Computed values

When a sheet of PbSnO2 (+2% uniaxial strain in its plane, at right angles to a shortest lattice vector, other dimensions held) is calculated with LDA, the hole mass (harmonic mean over directions) is 4.140 m_e, the energy relative to the unstrained cell is 1.662 meV/atom and the uniaxial stress, positive in tension is 0.714 N/m.

When InF3 (No. 62) (at the lattice parameters of BiF3) is calculated with PBEsol (remark: doubtful), the hole mass (harmonic mean over directions) is 2.992 m_e.

We ran PBEsol on CsHgAs3O6 (No. 146) and found that its hole mass (harmonic mean over directions) is 0.923 m_e.

When AuCu2I3 (No. 156) (+2.4% strain along the [11-20] axis, no transverse cell relaxation) is calculated with GLLB-SC, the hole mass (harmonic mean over directions) is 0.437 m_e.